LaC6N9 [Cmcm] by DFT-r2SCAN => 2p orbital population per N atom (occupied states) 3.7, band center ε_2p − E_VBM of occupied N states -3.29 eV
Cu4CoSc5 [P4/mmm] by DFT-r2SCAN => 3d orbital population per Sc atom (occupied states) 2.0, occupied Sc 3d band center relative to the Fermi level -1.88 eV, 3d orbital population per Co atom (occupied states) 7.9, occupied Co 3d band center relative to the Fermi level -1.92 eV, 3d orbital population per Cu atom (occupied states) 9.7, occupied Cu 3d band center relative to the Fermi level -3.37 eV
La4Ru2In [P1] by DFT-r2SCAN => 5s orbital population per In atom (occupied states) 1.2, occupied In 5s band center relative to the Fermi level -5.58 eV, 5p orbital population per In atom (occupied states) 2.2, occupied In 5p band center relative to the Fermi level -1.53 eV
Cu3CoP4O16 [Pm] by r²SCAN+U => 2p orbital population per O atom (occupied states) 5.0, band center ε_2p − E_VBM of occupied O states -3.31 eV
Ga2Mn2Si [P-3m1] by DFT-r2SCAN => 3p orbital population per Si atom (occupied states) 2.8, occupied Si 3p band center relative to the Fermi level -3.96 eV
PdNi2CoSc4 [R-3m] by DFT-r2SCAN => 4d orbital population per Pd atom (occupied states) 9.3, occupied Pd 4d band center relative to the Fermi level -3.97 eV
RbSrBr3 [R-3] by r²SCAN+rVV10 => 4p orbital population per Rb atom (occupied states) 6.0, band center ε_4p − E_VBM of occupied Rb states -8.68 eV, 4p orbital population per Br atom (occupied states) 5.8, band center ε_4p − E_VBM of occupied Br states -0.62 eV
RbCa2NpBr8 [P2/m] by r²SCAN+U => 4p orbital population per Rb atom (occupied states) 6.0, band center ε_4p − E_VBM of occupied Rb states -9.72 eV, 6d orbital population per Np atom (occupied states) 1.7, 5f orbital population per Np atom (occupied states) 4.2, band center ε_5f − E_VBM of occupied Np states -0.35 eV, 4p orbital population per Br atom (occupied states) 5.6
TaTi3N [Pm-3m] by DFT-r2SCAN => 3d orbital population per Ti atom (occupied states) 2.8, occupied Ti 3d band center relative to the Fermi level -1.76 eV, 5d orbital population per Ta atom (occupied states) 4.1, occupied Ta 5d band center relative to the Fermi level -1.33 eV, 2p orbital population per N atom (occupied states) 4.2, occupied N 2p band center relative to the Fermi level -4.99 eV
MnW3P6O24 [R3] by r²SCAN+U => 2p orbital population per O atom (occupied states) 5.0, band center ε_2p − E_VBM of occupied O states -5.14 eV
CaRuB4 [Pbam] by DFT-r2SCAN => 4d orbital population per Ru atom (occupied states) 7.0, occupied Ru 4d band center relative to the Fermi level -3.17 eV, 2p orbital population per B atom (occupied states) 2.6, occupied B 2p band center relative to the Fermi level -4.08 eV
SnCu5Ge [P4/mmm] by DFT-r2SCAN => 3d orbital population per Cu atom (occupied states) 9.8, occupied Cu 3d band center relative to the Fermi level -3.33 eV, 5s orbital population per Sn atom (occupied states) 1.5, occupied Sn 5s band center relative to the Fermi level -8.14 eV, 5p orbital population per Sn atom (occupied states) 3.4, occupied Sn 5p band center relative to the Fermi level -3.79 eV
Zn5Ni6Nb [P2/m] by DFT-r2SCAN => 4d orbital population per Nb atom (occupied states) 4.7, occupied Nb 4d band center relative to the Fermi level -3.20 eV, 3d orbital population per Ni atom (occupied states) 9.0, occupied Ni 3d band center relative to the Fermi level -2.09 eV, 3d orbital population per Zn atom (occupied states) 10, occupied Zn 3d band center relative to the Fermi level -7.52 eV
KHCO2 [Cmcm] by DFT-r2SCAN => 3p orbital population per K atom (occupied states) 6.0, band center ε_3p − E_VBM of occupied K states -11.41 eV, 1s orbital population per H atom (occupied states) 0.8, band center ε_1s − E_VBM of occupied H states -5.20 eV, 2p orbital population per C atom (occupied states) 2.0, band center ε_2p − E_VBM of occupied C states -5.55 eV
Sr2ZnBiSb [Cmc21] by r²SCAN+rVV10 => 3d orbital population per Zn atom (occupied states) 10, band center ε_3d − E_VBM of occupied Zn states -7.40 eV, 6s orbital population per Bi atom (occupied states) 1.8, band center ε_6s − E_VBM of occupied Bi states -10.54 eV, 6p orbital population per Bi atom (occupied states) 4.8, band center ε_6p − E_VBM of occupied Bi states -1.76 eV
Ga2Pd5La [Immm] by DFT-r2SCAN => 5d orbital population per La atom (occupied states) 1.9, occupied La 5d band center relative to the Fermi level -2.60 eV, 4f orbital population per La atom (occupied states) 0.2, occupied La 4f band center relative to the Fermi level -2.16 eV, 4d orbital population per Pd atom (occupied states) 9.3, occupied Pd 4d band center relative to the Fermi level -3.13 eV